When a Ga atom (bonded to 4 O; 3.61 Å from the defect) at interstitial H (charge -1; as H on metal; nearest metals In at 1.7 Å, Zn at 2.5 Å, Ga at 2.7 Å, Ga at 2.7 Å and Ga at 3.6 Å) in a-InGaZnO4 (cooling rate 3 K/ps) is calculated with LAK on r²SCAN geometries (remark: such values missed their lab check; a learned potential made the glass; usually not the lowest form at this charge; includes a lasting rearrangement of the glass), the ⁷¹Ga quadrupole coupling constant (C_Q) is 18.2 MHz.
When a Ga atom (bonded to 4 O at 1.83 to 1.87 Å) (the highest in coupling of 3 such) in amorphous form of Ga2O3 (undefected host, quenched structure no. 1) is calculated with LAK on r²SCAN geometries (remark: such values missed their lab check; a learned potential made the glass), the ⁷¹Ga quadrupole coupling constant (C_Q) is -13.0 MHz.